Calculated properties

crystal, symmetry, case, theory, remark, result
diamond (C), -, "Al-B pair (Al_C–B_C), defect charge 0, point group C3v", PBEsol at r²SCAN's lattice, -, average distance between the defect B atom and 3 neighboring C atoms 1.523 Å
quartz (SiO2), P3221, "C substitutional on Si, charge -1, spin 1/2, about C1 symmetry, nucleus: O with 1 C at 1.36 Å and 1 Si at 1.63 Å, 1.36 Å from the atom with the most spin, the lower in isotropic coupling's size of 2 such", r²SCAN on HSE06 geometries, this charge is never the stable one; in a test radical the isotropic part was over 25% off the all-electron value, ¹⁷O isotropic hyperfine coupling constant -13.6 MHz; ¹⁷O dipolar hyperfine coupling T (A∥ = a_iso + 2T) -18.5 MHz
bond scission in adsorbed SiH2Cl yielding SiHCl* + H* on the Ni/Si termination of NiSi(010) (Miller indices for b < a < c), -, -, rev-vdW-DF2, "the barrier may be too low, as DFT didn't follow the whole path", "Si-H separation at the saddle point for the dissociating bond 2.59 Å; transition-state imaginary-mode wavenumber with immobile slab atoms, sign dropped 382 cm-1; net Bader charge of the adsorbate at the transition state -0.07 e; zero-point vibrational energy correction to the forward reaction barrier -0.08 eV"
"Si-N bond breaking by H2O, with assistance from H3PO4, in the water-solvated Si(CH3)2(NH2)-NHSiH3 cluster model of SiCN", -, "microsolvated by 3 extra waters, 1 mol/L etchant, associative route", ωB97M-V/SMD//B3LYP-D4, this method missed its lab check, E_elec(RC) rel. to isolated reactants -86.3 kJ/mol; electronic energy of the first transition state (Si-O bond formation) relative to the separated reactants -62.4 kJ/mol; ΔE_elec of the first intermediate (adduct) vs. separated reactants -77.9 kJ/mol; electronic energy of the second saddle point (2 H transferred) relative to the separated-reactant asymptote -42.3 kJ/mol; electronic energy of the adduct intermediate IM2 with respect to the separated reactants -115.3 kJ/mol; electronic energy of the silicon–nitrogen bond cleavage transition state (TS3) referenced to the infinitely separated reactants -95.1 kJ/mol
Si, -, "interstitial Ge atom, charge +2, atom: Ge with 10 Si at 2.50 to 2.79 Å, part of the defect", HSE06 ΔSCF on r²SCAN geometries, such values missed their lab check; one k-point can split like atoms by about 0.3 eV, Ge 2p core-level shift with respect to Ge_Si in the 0 charge state 1.88 eV
"O-deficient, Al-doped monoclinic Hf0.75Zr0.25O2 (P21/c), 12.5% of cation sites holding Al and 3.12% of O sites empty for charge neutrality", -, "unstressed, disorder represented by a single Hf21Zr7Al4O62 quasirandom cell", r²SCAN+rVV10, -, "tr(ε^S)/3 (static, relative) 17.7; lowest principal clamped static permittivity ε^S 14.7; intermediate principal value of the clamped static dielectric tensor 18.2; ε_max^S (static, largest principal value) 20.3"
additional Ga atom dissolved in a-SiC:H (42% H), -, E_F = E_CBM − E_g/2, PBEsol on r²SCAN geometries, not checked against measurements; the glass is a bond-switching model; no lower charge was tried, most stable charge state 0.00 e
amorphous Ga-Zn oxide (Ga:Zn = 5:1), -, "H atom (of a hydroxyl; nearest O at 1.044 and 1.41 Å; its O has Ga at 1.84 Å (which has 4 O), Ga at 1.89 Å (5 O)) at interstitial H (charge +1; as a hydroxyl; nearest metals Ga at 2.3 Å, Ga at 2.4 Å, Zn at 2.4 Å, Ga at 2.7 Å and Ga at 2.8 Å)", LAK on r²SCAN geometries, "such values missed their lab check, which had only other elements; a learned potential made the glass", ²H C_Q 0.105 MHz; electric field gradient asymmetry parameter 0.13
"anatase TiO2:Ga (4 Ga replacing Ti, 2 O vacancies, 8-formula-unit cell)", -, "most favorable arrangement found, no external stress", DFT-PBEsol, the same calculation in r2SCAN+rVV10 missed its lab check; the rutile cell is probably only metastable; the anatase cell is probably only metastable; the anatase cell is partly reconstructed; these methods wrongly put other TiO2 phases below rutile, energy relative to rutile -204.9 meV per formula unit
Mo(110)-(2×1) with 0.5 ML of O in threefold hollow sites, -, "Al atom (in CH3AlCl; bonded to C and Cl, and to 2 O of the surface) of reacted AlMe2Cl (split into CH3AlCl (on Mo and O) and CH3 (on Mo)), at a coverage of 0.89/nm²", r²SCAN on r²SCAN+rVV10 geometries, other products may be lower, "Bader atomic charge q(Al) in the electronic ground state 2.37 e; Bader charge on Al in the core-hole state, including the charge of the hole 2.60 e; increase in the adsorbate's Bader electron population with the core hole (an overestimate of the charge transfer) 0.49"
4H-SiC, -, "B-C pair (B_C–C_i), 4H polytype, charge 0, spin 1/2, on the quasi-cubic site of C, about Cs symmetry, nucleus: Si with 3 C at 1.86 to 1.87 Å and 1 B at 1.87 Å, 2.88 Å from the atom with the most spin", DD-PBE0 on HSE06 geometries, this charge is never the stable one; the isotropic part lacks core polarization, isotropic part of the ²⁹Si hyperfine tensor -127 MHz; A_dip(²⁹Si) (A∥ = A_iso + 2A_dip) -13.1 MHz
all-bcc W(110)/Mo(110)/W(110) junction with 2 atomic layers of Mo, -, "stacking listed from the bottom, up to 0.4% strain, close-packed rows aligned", r²SCAN + Landauer transport, this method missed its lab check on sharp joins of pure metals; an idealized interface, Sharvin-corrected specific resistance 0.184 fΩ m²; mean electron reflection probability 13.0 %; Landauer G/A 0.7025 ×10¹⁵ S/m²